Calculated properties

## otherwise H-terminated Si(001)-2×1, band of the Ge-H stretch of GeH bonded to three Si (one mode per cell) at the reacting site before the step I* + H* → HI(g) (at facing atoms of two dimer rows (Si-I and Ge-H)), 2.4 nm² cell
rev-vdW-DF2 results
wave number (harmonic): 1996 1/cm

## hydroxylated monoclinic HfO<sub>2</sub>(-111) slab carrying 2.3 bridging and 2.3 terminal OH groups per square nanometer, band of the bend of OH bonded to two Hf (the 3rd highest in wavenumber of 3 such; one mode per cell) at the reacting site after the step OH* + EtSH → SEt* + H2O, 1.3 nm² cell
rev-vdW-DF2 results
remark: such values missed their lab check in r2SCAN+rVV10; the product may have lower forms
wave number (harmonic): 771 1/cm

## 4H-SiC [P63mc], C on Si's site next to P on Si's site, 4H polytype, charge +1, C1 symmetry, local vibrational mode: the highest of 7, mostly of atoms other than the defect's C and P, in a phonon gap
PBEsol at r2SCAN's lattice results
remark: its lab check passed, but had no case like this
wave number within the harmonic approximation: 716 1/cm

## NH<sub>2</sub>-functionalized (101) face of α-cristobalite SiO<sub>2</sub> (4.9 groups/nm²), band of the Si-N stretch of NH2 bonded to Si (mixed with the motion of the slab's own bonds; one mode per cell) at the reacting site after the step N-H* + Hf(NEtMe)4 → N-Hf(NEtMe)3* + HNEtMe, 1.6 nm² cell
r2SCAN+rVV10 results
remark: such values missed their lab check in r2SCAN+rVV10; one of several forms of this termination; the product may have lower forms
wave number (harmonic): 928 1/cm
harmonic band position after H → D exchange: 878 1/cm

## alpha-gallium nitride, boron–zinc complex (B<sub>Ga</sub>–Zn<sub>Ga</sub>), charge -1, C1 symmetry, local vibrational mode: the 4th highest of 8, mostly of atoms other than the defect's B, in a phonon gap
r²SCAN results
remark: its lab check passed, but had no case like this
wave number within the harmonic approximation: 517 1/cm
ω<sub>harm</sub> (defect B: ¹¹B → ¹⁰B): 517 1/cm

## (0001)-oriented β-Si<sub>3</sub>N<sub>4</sub> with 6.0 NH<sub>2</sub> and 6.0 NH surface species per nm², band of the antisymmetric N-C stretch of CH3 bonded to N (mixed with the skeletal bend at Hf bonded to five N; rock of CH3 bonded to N; 2 modes per cell) at the reacting site after the step N-H* + Hf(NMe2)4 → N-Hf(NMe2)3* + HNMe2, 1.5 nm² cell
r2SCAN+rVV10 results
remark: such values missed their lab check in r2SCAN+rVV10; the product may have lower forms
harmonic vibrational frequency (intensity-weighted average): 1169 1/cm

## corundum (alumina), chlorine–hydrogen complex (Cl<sub>O</sub>–H<sub>i</sub>), charge +2, C1 symmetry, local vibrational mode: the highest of 3, mainly a stretch of O-H
RPBE at r2SCAN's lattice results
remark: rough, as the stretch pulls hard on its neighbours
wave number within the harmonic approximation: 3193 1/cm

## fluorinated β-Ga2O3(010), with 2.9 terminal F and 8.7 bridging F per nm², band of the Ga-F stretch of F bonded to Ga (4 modes per cell), 1.4 nm² cell
r2SCAN+rVV10 results
remark: such values missed their lab check in r2SCAN+rVV10; noisy force constants
harmonic vibrational frequency (intensity-weighted average): 680 1/cm

## monoclinic IGZO [P2/m], nitrogen–vacancy complex (N<sub>O</sub>–V<sub>O</sub>), Ga and Zn ordered in rows, charge -1, C1 symmetry, local vibrational mode: the only one, mainly a stretch of Ga-N
RPBE at r2SCAN's lattice results
remark: its lab check passed, but had no case like this
wave number within the harmonic approximation: 754 1/cm

## clean (2 × 1) Ge(001) surface, band of the rock of SiH3 bonded to Si (2 modes per cell) at the reacting site after the step Si2H6(g) → Si2H5* + H* (at neighbouring atoms of two dimers in one row (bare Ge and bare Ge)), 2.6 nm² cell
rev-vdW-DF2 results
remark: the product may have lower forms
harmonic vibrational frequency (intensity-weighted average): 483 1/cm